| Compound | Space group | Case | Theory | Result |
|---|---|---|---|---|
| MnCoS2 | R-3m, No. 166 | -2% uniaxial strain along [0001] | TPSS | DOS within ~0.2 eV of EF 0.549 states/eV per atom; ⟨vF⟩ 4.321 10⁵ m/s; spin polarisation in the vicinity of the Fermi level -2.04 %; largest atomic spin magnetic moment 3.910 Bohr magnetons |
| InAuSb2 | P3m1, No. 156 | on the lattice of InGaSb2 | RPBE+D3 | DOS within ~0.2 eV of EF 0.814 states/eV per atom |